Calculated properties

[r2SCAN+rVV10 with HSE06 band edges] zinc-blende InAs (space group F-43m), interstitial B, with the pure elements as reservoirs (remark: a lower state may be missing; not checked against measurements): formation energy with Fermi level in mid gap = 3.32 eV, most stable charge with Fermi level in mid gap = 1 e
[DFT-HSE06] cubic CaF2, zirconium-on-calcium substitution (Zr_Ca), chemical potentials referenced to the elemental phases (remark: a hybrid suits this metal reservoir poorly; not checked against measurements): formation energy with Fermi level in mid gap = -0.38 eV, most stable charge with Fermi level in mid gap = 2 e, formation energy with Fermi level at valence band top (charge +2) = -9.83 eV, formation energy with Fermi level at valence band top (charge +1) = -3.62 eV, formation energy with Fermi level at valence band top (charge 0) = 3.99 eV
[DFT-HSE06] Si2CN4 (space group Aea2, No. 41), sulfur-on-nitrogen substitution (S_N), at the 8b position with 1 carbon neighbors averaging 1.21 Å away, atoms exchanged with the elements in their pure form (remark: not checked against measurements): formation energy with Fermi level in mid gap = 2.51 eV, most stable charge with Fermi level in mid gap = 0.00 e, formation energy with Fermi level at valence band top (charge +1) = -0.16 eV, formation energy with Fermi level at valence band top (charge 0) = 2.51 eV, formation energy with Fermi level at valence band top (charge -1) = 6.22 eV
[r2SCAN with HSE06 band edges] rhombohedral YOF, titanium-on-yttrium substitution (Ti_Y), chemical potentials referenced to the elemental phases (remark: not checked against measurements): formation energy with Fermi level in mid gap = 2.19 eV, most stable charge with Fermi level in mid gap = 1 e
[r2SCAN with HSE06 band edges] zincblende BP (space group F-43m, No. 216), chlorine-on-phosphorus substitution (Cl_P), chemical potentials referenced to the elemental phases (remark: not checked against measurements): formation energy with Fermi level in mid gap = 4.50 eV, most stable charge with Fermi level in mid gap = 1 e
[r2SCAN with HSE06 band edges] monoclinic ZrO2 (space group P21/c), Sr on Zr's site, with the pure elements as reservoirs (remark: not checked against measurements): formation energy with Fermi level in mid gap = 4.82 eV, most stable charge with Fermi level in mid gap = -2 e
[DFT-HSE06] bixbyite In2O3 (space group Ia-3), La on In's site, on the 24d site with 6 O neighbours at a mean 2.19 Å, with the pure elements as reservoirs (remark: a hybrid suits this metal reservoir poorly; not checked against measurements): formation energy with Fermi level in mid gap = -3.86 eV, most stable charge with Fermi level in mid gap = 0.00 e, formation energy with Fermi level at valence band top (charge +2) = -4.59 eV, formation energy with Fermi level at valence band top (charge 0) = -3.86 eV
[r2SCAN with HSE06 band edges] quartz (SiO2) (space group P3221, No. 154), carbon-on-silicon substitution (C_Si), chemical potentials referenced to the elemental phases (remark: not checked against measurements): formation energy with Fermi level in mid gap = 7.05 eV, most stable charge with Fermi level in mid gap = 0.00 e
[r2SCAN+rVV10 with HSE06 band edges] rhombohedral Sb2Te3 (space group R-3m), N on Te's site, on the 6c site with 3 Sb neighbours at a mean 3.00 Å, with the pure elements as reservoirs (remark: an unsure finite-size correction; not checked against measurements): formation energy with Fermi level in mid gap = 1.98 eV, most stable charge with Fermi level in mid gap = -1 e
[r2SCAN with HSE06 band edges] zincblende AlAs, boron interstitial (B_i), chemical potentials referenced to the elemental phases (remark: a lower state may be missing; not checked against measurements): formation energy with Fermi level in mid gap = 4.32 eV, most stable charge with Fermi level in mid gap = 1 e
[DFT-HSE06] cubic Y2O3 (space group Ia-3, No. 206), platinum-on-yttrium substitution (Pt_Y), Wyckoff 24d, CN = 6 (O), d_avg = 2.28 Å, μi = μi(elemental phase) (remark: a hybrid suits this metal reservoir poorly; not checked against measurements): formation energy with Fermi level in mid gap = 9.53 eV, most stable charge with Fermi level in mid gap = -1 e, formation energy with Fermi level at valence band top (charge +3) = 6.22 eV, formation energy with Fermi level at valence band top (charge +2) = 6.31 eV, formation energy with Fermi level at valence band top (charge +1) = 7.29 eV, formation energy with Fermi level at valence band top (charge 0) = 9.82 eV
[DFT-HSE06] 3C-SiC (space group F-43m), Nb on Si's site, with the pure elements as reservoirs (remark: a hybrid suits this metal reservoir poorly; not checked against measurements): formation energy with Fermi level in mid gap = 2.35 eV, most stable charge with Fermi level in mid gap = 1 e, formation energy with Fermi level at valence band top (charge +1) = 1.23 eV
[rev-vdW-DF2 with HSE06 band edges] Ge-I, zirconium substitutional (Zr_Ge), chemical potentials referenced to the elemental phases (remark: an unsure finite-size correction; not checked against measurements): formation energy with Fermi level in mid gap = 1.31 eV, most stable charge with Fermi level in mid gap = 0.00 e
[rev-vdW-DF2 with HSE06 band edges] 2H-MoTe2 (space group P63/mmc), Cl on Te's site, with the pure elements as reservoirs (remark: not checked against measurements): formation energy with Fermi level in mid gap = -0.28 eV, most stable charge with Fermi level in mid gap = 1 e
[DFT-HSE06] 3C-GaP, ruthenium-on-gallium substitution (Ru_Ga), chemical potentials referenced to the elemental phases (remark: a hybrid suits this metal reservoir poorly; not checked against measurements): formation energy with Fermi level in mid gap = 1.64 eV, most stable charge with Fermi level in mid gap = 0.00 e, formation energy with Fermi level at valence band top (charge +1) = 0.90 eV, formation energy with Fermi level at valence band top (charge 0) = 1.64 eV, formation energy with Fermi level at valence band top (charge -1) = 3.00 eV, formation energy with Fermi level at valence band top (charge -2) = 5.13 eV
[DFT-HSE06] hexagonal InN, aluminum-on-indium substitution (Al_In), chemical potentials referenced to the elemental phases (remark: an unsure finite-size correction; not checked against measurements): formation energy with Fermi level in mid gap = -2.60 eV, most stable charge with Fermi level in mid gap = 0.00 e, formation energy with Fermi level at valence band top (charge 0) = -2.60 eV
[DFT-HSE06] diamond (C), boron interstitial (B_i), chemical potentials referenced to the elemental phases (remark: a lower state may be missing; the guest may have taken a host atom's site; not checked against measurements): formation energy with Fermi level in mid gap = 10.71 eV, most stable charge with Fermi level in mid gap = -1 e, formation energy with Fermi level at valence band top (charge 0) = 10.81 eV, formation energy with Fermi level at valence band top (charge -1) = 13.36 eV, formation energy with Fermi level at valence band top (charge -2) = 18.34 eV
[DFT-HSE06] AlSb (space group F-43m), Ge on Sb's site, with the pure elements as reservoirs (remark: not checked against measurements): formation energy with Fermi level in mid gap = 0.56 eV, most stable charge with Fermi level in mid gap = -1 e, formation energy with Fermi level at valence band top (charge -1) = 1.44 eV
[r2SCAN+rVV10 with HSE06 band edges] cadmoselite (CdSe), carbon-on-selenium substitution (C_Se), at the chemical-potential limit giving the lowest formation energy, Δμ(C) = 0 eV, Δμ(Se) = -1.45 eV (elemental references) (remark: not checked against measurements): formation energy with Fermi level in mid gap = 4.92 eV
[r2SCAN+rVV10 with HSE06 band edges] h-BN, gold interstitial (Au_i), chemical potentials referenced to the elemental phases (remark: a lower state may be missing; not checked against measurements): formation energy with Fermi level in mid gap = 4.70 eV, most stable charge with Fermi level in mid gap = 1 e
[rev-vdW-DF2 with HSE06 band edges] ScAl7N8 (space group Cm), interstitial Si, an ordered alloy, with the pure elements as reservoirs (remark: a lower state may be missing; an unsure finite-size correction; not checked against measurements): formation energy with Fermi level in mid gap = 5.63 eV, most stable charge with Fermi level in mid gap = 2 e
[DFT-HSE06] rocksalt MgO, copper interstitial (Cu_i), chemical potentials referenced to the elemental phases (remark: a lower state may be missing; not checked against measurements): formation energy with Fermi level in mid gap = 6.64 eV, most stable charge with Fermi level in mid gap = 1 e, formation energy with Fermi level at valence band top (charge +2) = 2.38 eV, formation energy with Fermi level at valence band top (charge +1) = 3.37 eV, formation energy with Fermi level at valence band top (charge 0) = 9.76 eV
[r2SCAN with HSE06 band edges] zincblende ZnSe (space group F-43m, No. 216), lanthanum-on-zinc substitution (La_Zn), chemical potentials referenced to the elemental phases (remark: not converged with the cell's size; not checked against measurements): formation energy with Fermi level in mid gap = -1.60 eV, most stable charge with Fermi level in mid gap = 1 e
[DFT-HSE06] tetragonal TiBaO3 (space group P4mm, No. 99), rhodium-on-titanium substitution (Rh_Ti), chemical potentials referenced to the elemental phases (remark: the perfect host is probably unstable at 0 K; a hybrid suits this metal reservoir poorly; not checked against measurements): formation energy with Fermi level in mid gap = 7.32 eV, most stable charge with Fermi level in mid gap = -1 e, formation energy with Fermi level at valence band top (charge +3) = 6.34 eV, formation energy with Fermi level at valence band top (charge +2) = 6.52 eV, formation energy with Fermi level at valence band top (charge +1) = 6.97 eV, formation energy with Fermi level at valence band top (charge 0) = 7.93 eV